DFT results

Task: estimate the HSE06 + SOC result for free carriers (electrons) in Ag1 As1 Sn1 Te3 (P21/m, No. 11).
Answer: S (900 K, doping 1e+18 cm⁻³) -127 μV K⁻¹

Q: What does r2SCAN + SOC give for electrons in Ba2TeSe3 (Immm) (remark: The undoped crystal's own electrons and holes change the coefficient by 10 μV/K or more up to 10²⁰ per cm³ at 300 K, up to 10²¹ at 600 K and up to 10²¹ at 900 K, and the second set's often at heavier doping and lower temperature too. Those values, of which some even have their sign reversed, hang on the overlap, and on giving electrons and holes the same relaxation time. r2SCAN can close a real gap. HSE06 gives these bands no gap)?
A: The S (900 K, doping 1e+20 cm⁻³) is -2 μV K⁻¹ and the S (900 K, doping 1e+21 cm⁻³) is 2 μV K⁻¹.